DFT results

When a Cl atom (in Cl3Si; bonded to Si) of reacted SiCl4 (split into Cl3Si (on Hf and O) and Cl (on Hf)) on clean monoclinic HfO$_{2}$(-111) surface (θ = 0.76 nm⁻²) is calculated with r2SCAN ΔSCF on r2SCAN+rVV10 geometries (remark: not checked against measurements; other products may be lower), the Cl 2p3/2 binding energy shift relative to Cl bonded to Si in gas-phase SiCl$_{4}$ is -0.87 eV, the Cl 2p3/2 initial-state shift vs. Si-bound Cl in SiCl$_{4}$(g) is 0.14 eV and the Cl 2p3/2 BE shift due to final-state effects, referenced to Cl bound to Si in SiCl$_{4}$ vapor is -1.01 eV.
We ran rev-vdW-DF2//r2SCAN+rVV10 on the reaction O-H* + RuCp2 → O-Ru(C5H5)* + CpH (RuCp2 = bis(cyclopentadienyl)ruthenium) on amorphous WO3 with 4.1 OH per nm² (a model of tungsten's native oxide) (1.46 nm² cell) (remark: not checked against measurements; one patch of a glass that a learned potential made) and found that its ΔE$_{rxn}$ (separated reactants → adsorbed products) is 0.01 eV.
When a magnesium substitutional on gallium adjacent to the hydrogen interstitial in gallium(III) nitride (GaN) (charge 0, Cs symmetry, local vibrational mode: the 4th highest of 4, mostly of atoms other than the defect's H, in a phonon gap) is calculated with DFT-r2SCAN, the fractional contribution to the kinetic energy of the mode from one nitrogen atom located 1.03 Å from the defect hydrogen is 0.73, the fractional contribution to the mode kinetic energy from a Mg atom in the neighbourhood of the defect is 0.12 and the kinetic energy distribution (KED) fraction for the H atom in the defect is 0.05.
When the reaction TiCpCl3(g) + 3/2 [AlI3]2(g) + 9/2 H2(g) → TiAl(s) + AlCp(g) + AlCl3(g) + 9 HI(g) is calculated with ωB97M-V with measured sublimation enthalpies and rev-vdW-DF2's formation energy of the solid (remark: this method missed its lab check), the enthalpy change of the reaction at 298 K is 10.52 eV.
We ran PBE0-D3(BJ) on the gas-phase reaction LaCl3(OMe2) → LaCl3 + Me2O (remark: not checked against measurements) and found that its DH_298 (bond dissociation enthalpy) is 107.7 kJ/mol and its reaction entropy ΔS$_{r}$ (298 K, 1 bar) is 145 J/(mol K).
When a single gas-phase pair of neutral Sr and Pb atoms (lowest state identified, spin-unrestricted SCF) is calculated with scalar-relativistic r2SCAN, the number of excess majority-spin electrons at a distance of 0.35 Å is 2, the number of excess majority-spin electrons at a distance of 0.4 Å is 4, the number of excess majority-spin electrons at a distance of 0.45 Å is 6, the number of excess majority-spin electrons at a distance of 0.6 Å is 4, the number of excess majority-spin electrons at a distance of 0.7 Å is 0.00 and the number of excess majority-spin electrons at a distance of 0.8 Å is 0.00.
When an In atom (bonded to 4 O and 1 H; to 5 O without the defect; 1.84 Å from the defect) at an O vacancy holding two H (charge 0; as two H on metals; the missing O was bonded to 2 In and 1 Zn; nearest metals In at 2.1 Å, In at 2.5 Å, Zn at 2.5 Å, Zn at 2.6 Å and Zn at 3.7 Å) in low-density a-InGaZnO$_{4}$ model with ρ = 4.75 g·cm⁻³ is calculated with DFT-r2SCAN (remark: such values missed their lab check, which had only other elements; a learned potential made the glass), the ¹¹⁵In NQCC (C_Q) is -272 MHz and the electric field gradient asymmetry parameter is 0.37.
When [Co(C$_{3}$H$_{4}$N$_{2}$)(H$_{2}$O)$_{5}$]³⁺ in aqueous solution (octahedral, quintet, ligand bound by 1 ring N, protonated at ring N; ligand, in any protonation state: imidazole) is calculated with ωB97M-V/SMD//B3LYP-D4 with no outer waters (remark: a ligand is largely a radical, so the oxidation state is only formal; a species may have a lower form), the intrinsic atomic orbital partial charge on cobalt is 1.43 e, the intrinsic atomic orbital charge on the imidazole ligand is 1.10 e, the mean IAO partial charge on the H₂O ligands is 0.09 e, the maximum hydrogen IAO charge is 0.437 e and the Co atomic spin density is 2.79.
When the gas-phase ion-pair formation e⁻ + SiH3Br → SiH3⁺ + Br⁻ + e⁻ is calculated with B2GP-PLYP-D3(BJ)//ωB97X-D3(BJ) (remark: not checked against measurements), the thermodynamic energy threshold E$_{thr}$ at 0 K is 8.65 eV.
We ran PBE0-D3(BJ)//ωB97X-D3(BJ) on the gas-phase ion-pair formation e⁻ + AlHMe2 → AlHMe⁺ + CH3⁻ + e⁻ (remark: not checked against measurements) and found that its thermodynamic energy threshold E$_{thr}$ at 0 K is 10.12 eV.
We ran r2SCAN-D4//ωB97X-D3(BJ) on the gas-phase reaction e + As(OH)$_{2}$ → OH⁺ + As(OH) + 2e (remark: not checked against measurements) and found that its thermodynamic energy threshold E$_{thr}$ at 0 K is 16.48 eV.
We ran DFT-PBEsol on the phosphorus interstitial in magnesia (MgO) (most stable configuration on the diffusion path) (remark: a rival form or path lies close; not checked against measurements) and found that its relaxation volume of the defect with charge +3, electron chemical potential at the VBM is 32.0 Å^3 and its ΔV$_{rel}$ (q = +3, E$_{F}$ = E$_{C}$) is 61.3 Å^3.